According to r2SCAN molecular dynamics, the recoil ejection of F from the surface of bare p(2×2) buckled-dimer (100) surface of silicon modified by adding 5.1 HF per square nanometer (kick along the outward normal to the F atom, which has 1 F-Si bond to the surface and is outermost, 1.18 nm² cell at 0 K, one trajectory after a recoil of 7.753 eV) has a normal kinetic energy of the F atom at 6.31 fs of 6.11 eV, a normal kinetic energy of the F atom at 13.71 fs of 4.09 eV, a normal kinetic energy of the F atom at 22.51 fs of 2.62 eV, a normal kinetic energy of the F atom at 33.01 fs of 1.66 eV, a normal kinetic energy of the F atom at 46.51 fs of 1.09 eV and a normal kinetic energy of the F atom at 61.51 fs of 0.83 eV.